ordered Zr3In0.5Al0.5 (Pm-3), neutral vacancy on the indium sublattice, 32-atom cell; DFT-HSE06; density of states within about 0.4 eV of the Fermi level 0.907 states/eV per atom
BaPtGaSn2 (I4mm), Sb substituting for Sn, 5% Sb; DFT-HSE06; density of states within about 0.4 eV of the Fermi level 0.302 states/eV per atom
ordered Sn0.3Ge0.6Si0.1 (Cm), carbon atom occupying a germanium lattice site (site 2 of 6), 1 in 18; DFT-r2SCAN; density of states within about 0.4 eV of the Fermi level 0.058 states/eV per atom
Sc2CoGa (Fm-3m), neutral scandium antisite on the gallium site, 32-atom cell; DFT-PBEsol (remark: not the ground state); density of states within about 0.4 eV of the Fermi level 0.776 states/eV per atom; net spin moment of the cell 0.000 μB; largest spin moment on one atom 0.000 μB
Ta3As (P1), neutral interstitial carbon atom, 32-atom cell; DFT-HSE06; density of states within about 0.4 eV of the Fermi level 0.414 states/eV per atom
YPtPdIn (P63mc), Ti substituting for Y, 1 in 8; DFT-r2SCAN; density of states within about 0.4 eV of the Fermi level 0.540 states/eV per atom
2H-niobium disulfide, nickel atom occupying a niobium lattice site, 1 in 8; rVV10 (remark: doubtful: the cells may differ in a second way, such as a distortion that only some of them made, so their differences needn't come from the stated change); density of states within about 0.4 eV of the Fermi level 0.587 states/eV per atom
Zr2Pd9Ge (P4/mmm), titanium atom occupying a zirconium lattice site, 1 in 4; DFT-HSE06; density of states within about 0.4 eV of the Fermi level 0.180 states/eV per atom
Zr4Ru7Si6 (Im-3m), titanium atom occupying a zirconium lattice site, 1 in 8; DFT-r2SCAN; density of states within about 0.4 eV of the Fermi level 0.601 states/eV per atom
Ta3WS7Se (Cm), chlorine atom occupying a sulfur lattice site (site 2 of 7), 1 in 21; rVV10; density of states within about 0.4 eV of the Fermi level 0.504 states/eV per atom
CuAu-type NiPt, cobalt atom occupying a nickel lattice site, 1 in 16; DFT-PBEsol; density of states within about 0.4 eV of the Fermi level 1.471 states/eV per atom; spin polarisation near the Fermi level -35.00 %; net spin moment of the cell 17.35 μB; largest spin moment on one atom 1.975 μB
Ti2InS (R3m); DFT-PBEsol; density of states within about 0.4 eV of the Fermi level 0.721 states/eV per atom
BaCa4Zn (P4/mmm), neutral interstitial boron atom, 24-atom cell; SOGGA; density of states within about 0.4 eV of the Fermi level 1.138 states/eV per atom
Sc2PdCu (Fm-3m), neutral vacancy on the scandium sublattice, 32-atom cell; r²SCAN+rVV10; density of states within about 0.4 eV of the Fermi level 0.657 states/eV per atom
Ge8SiC (Imm2), antimony atom occupying a silicon lattice site, 1 in 5; HISS; density of states within about 0.4 eV of the Fermi level 0.098 states/eV per atom
Ca4ZnAl (P4/mmm); r²SCAN+D3(BJ); density of states within about 0.4 eV of the Fermi level 0.653 states/eV per atom